Simulation summary

InAlP2 (P-4m2) with S on 1.56% of the P sites (3.4×10²⁰ cm⁻³), ordered alloy, periodic array of neutral dopants, at the undoped r2SCAN lattice, site symmetry mm2 by r2SCAN (remark: not checked against measurements) → mean nearest-neighbor distance of S 2.546 Å, shortest nearest-neighbor distance of S 2.422 Å, longest nearest-neighbor distance of S 2.670 Å, displacement of S from the lattice site 0.02 Å, mean nearest-neighbor distance of the replaced atom in the undoped host 2.463 Å